AsBi2Ge8P3 (Pm) (on the lattice of Sn8Bi2AsP3) was studied in HSE06, where its DOS within ~0.4 eV of EF equals 0.287 states/eV per atom.

Ag2Ba (Cmmm) was studied in PBEsol, where its DOS within ~0.4 eV of EF equals 0.439 states/eV per atom, its Hill-averaged shear modulus GH equals 19.42 GPa, its Hill-averaged Young's modulus equals 50.49 GPa, its highest Γ-point phonon frequency of the simulation cell equals 145.1 cm-1, its Poisson's ratio (Voigt–Reuss–Hill average) equals 0.300 and its speed of sound (longitudinal, polycrystalline) equals 3.158 km s⁻¹.

AsAuZn (P4/nmm) was studied in AM05 (remark: doubtful), where its DOS within ~0.4 eV of EF equals 0.384 states/eV per atom.

Au6Mn5 (Immm) (at 16 GPa) was studied in PBEsol, where its DOS within ~0.4 eV of EF equals 0.578 states/eV per atom, its near-EF spin polarization equals 5.09 % and its maximum site-projected spin moment equals 3.538 μ_B.

Within PBEsol, Ba3Ir4SrTa4 (I4mm) is found to have a DOS within ~0.4 eV of EF of 0.859 states/eV per atom.

Hg3Se5TeZn3 (C2/m) was studied in BLYP, where its DOS within ~0.4 eV of EF equals 0.274 states/eV per atom.

Within r2SCAN+rVV10, C8Si5Sn3 (P3m1) is found to have a DOS within ~0.4 eV of EF of 0.179 states/eV per atom.

Within SCAN, Cu2GeS3 (Cm) (Cm order) is found to have a DOS within ~0.4 eV of EF of 0.343 states/eV per atom.

TiMoSeTe3 (P-6m2) was studied in rev-vdW-DF2, where its DOS within ~0.4 eV of EF equals 0.505 states/eV per atom.

Se8Ti3Zr (R-3m) was studied in r2SCAN+D3(BJ), where its DOS within ~0.4 eV of EF equals 0.215 states/eV per atom, its Hill-averaged shear modulus GH equals 17.45 GPa, its Hill-averaged Young's modulus equals 45.01 GPa, its C11 equals 115.1 GPa, its C12 equals 25.82 GPa and its C13 equals 10.72 GPa.

Within PBEsol, Al5MoTi6 (Cmmm) is found to have a DOS within ~0.4 eV of EF of 0.916 states/eV per atom.

TiRuSi (Pnma) (+2% uniaxial strain along [010], other dimensions held) was studied in r2SCAN (remark: doubtful: the average over energy may be far from the value at the Fermi level itself, and can even change the other way), where its DOS within ~0.4 eV of EF equals 0.431 states/eV per atom.

Within HISS, CoGeLa (P4/nmm) (spins alternating (100) planes) is found to have a DOS within ~0.4 eV of EF of 0.361 states/eV per atom, a near-EF spin polarization of 20.11 % and a maximum site-projected spin moment of 1.817 μ_B.

Within PBEsol, S2SbSc4 (Cmcm) (-1.5% biaxial strain in the (001) plane) is found to have a DOS within ~0.4 eV of EF of 0.577 states/eV per atom, an E_strained − E_unstrained of 3.911 meV per atom and an average in-plane stress (σxx + σyy)/2 (tensile > 0) of -2.176 GPa.

AlMn2Si (I4/mmm) (spins alternating (100) planes) was studied in r2SCAN, where its DOS within ~0.4 eV of EF equals 0.481 states/eV per atom, its maximum site-projected spin moment equals 3.157 μ_B and its energy difference ΔE with respect to the ferromagnetically initialised state equals -1.77 meV per Mn atom.

Within PBEsol, Ni3Pt7 (C2/m) (no spin) is found to have a DOS within ~0.4 eV of EF of 1.723 states/eV per atom and an energy with respect to the ferromagnetically initialized state of 21.73 meV per Ni atom.